Calculated properties

BiSb₃Te₆ in Pm was studied in LDA, where its volume equals 31 Å3/atom.